DFT results

Within r2SCAN, NiFe2Ta6 (I4/mcm) is found to have a shear modulus of 68 GPa and a Young's modulus of 184 GPa. Within r2SCAN, InZrCu2 (Fm-3m) is found to have a shear modulus of 56.2 GPa and a Young's modulus of 147 GPa. PdTeI (P42/mmc) was studied in r²SCAN+rVV10, where its shear modulus equals 18 GPa and its Young's modulus equals 45 GPa. MoHg2P2S2 (P3m1) was studied in r²SCAN+rVV10, where its shear modulus equals 19.5 GPa and its Young's modulus equals 50.7 GPa. Ru4ReNb5 (R-3m) was studied in PBE, where its shear modulus equals 43.4 GPa and its Young's modulus equals 122 GPa. Mo4WB3 (I4/mcm) was studied in PBE, where its shear modulus equals 166 GPa and its Young's modulus equals 421 GPa. Within r²SCAN+rVV10, Pd3Ag2HgTe2 (Pmma) is found to have a shear modulus of 24 GPa and a Young's modulus of 68 GPa. BaCuP (P213) was studied in r²SCAN+rVV10, where its shear modulus equals 24.9 GPa and its Young's modulus equals 65.7 GPa. AuNaO2 (Cmcm) was studied in r²SCAN+rVV10, where its shear modulus equals 19 GPa and its Young's modulus equals 52 GPa. Zr2YLa2Si4 (P21/c) was studied in r2SCAN, where its shear modulus equals 57 GPa and its Young's modulus equals 142 GPa. PtIn (P213) was studied in PBE, where its shear modulus equals 29.2 GPa and its Young's modulus equals 82 GPa. Within r²SCAN+rVV10, Tl2SrSnTe4 (I-42m) is found to have a shear modulus of 4.7 GPa and a Young's modulus of 13.2 GPa. Within r2SCAN, GdMg2 (Fd-3m) is found to have a shear modulus of 23 GPa and a Young's modulus of 58 GPa. Within r2SCAN, TiVS2 (P-3m1) is found to have a shear modulus of 80 GPa and a Young's modulus of 185 GPa. Within r2SCAN, GaCoTi2 (Fm-3m) is found to have a shear modulus of 66 GPa and a Young's modulus of 173 GPa. Within r2SCAN, rock-salt HfN (Fm-3m) is found to have a shear modulus of 164.3 GPa and a Young's modulus of 413 GPa. Experiment gives it a shear modulus of 202 GPa (cubic) and a Young's modulus of 464 GPa (NaCl type).